Computed values

We ran r2SCAN+rVV10 on Cs2NbVO6 (P21/m) and found that its net magnetic moment μ is 0.00 μ_B/atom.